DFT results

[HSE] hexagonal lanthana (P-3m1), nearest-neighbor Ge_La–Si_La pair: magnetic moment (q = +2) = 0 μB, magnetic moment (q = 0) = 0 μB, magnetic moment (q = -2) = 0 μB
[r2SCAN+rVV10] copper aluminum telluride (I-42d), (101) slab, terminated by Cu over Te and, on the other side, terminated by Te over Al: mean E_surf = 0.56 J/m^2, lowest empty surface level below the bottom of the conduction band = 0.30 eV, mean direction-averaged surface stress (tensile positive) = 0.2 N/m
[r²SCAN] CaCu5-type YFe5 (P6/mmm), (10-11) slab, terminated by half a plane of Fe over Fe and YFe2: surface energy σ = 2.05 J/m^2
[r2SCAN+rVV10 with HSE06 band edges] barium tritelluride (P-421m), I_Te, Wyck. 4e, frac. coords 0.2 0.7 0.5, defect's lowest-energy growth limit (remark: further charges may be stable): formation energy for E_F in the middle of the band gap = 0.74 eV
[r²SCAN] ScMg3Au2 (Pmc21), (001) slab, terminated by half a plane of Mg over Mg and Au: workfunction = 3.54 eV
[r²SCAN] zinc-blende GeSi (F-43m), neutral V_Si, Si-rich limit: formation enthalpy = 3.15 eV
[r²SCAN] Zn4P6N12Te (I-43m), (211) slab, terminated by half a plane of N over N: workfunction = 5.91 eV
[r²SCAN] silver plumbite (C2/c), (20-1) slab, terminated by half a plane of PbO2 over 2 Ag, from the bulk band edges: E_vac − E_CBM = 3.90 eV